We ran HSE06 on r²SCAN geometries on an O atom (bonded to 1 Ga and 3 Zn; 3.20 Å from the defect) at an O vacancy holding one H (charge -1; as H on metal; the missing O was bonded to 1 In, 1 Ga and 2 Zn; nearest metals Zn at 1.9 Å, Zn at 2.1 Å, In at 2.7 Å, Ga at 2.7 Å and Zn at 3.1 Å) in glassy InGaZnO₄ (remark: such values missed their lab check; a learned potential made the glass; metals trap two of the electrons, and in HSE06 such forms are almost never as stable as charge +1) and found that its ¹⁷O NMR quadrupolar coupling parameter C_Q is -4.13 MHz.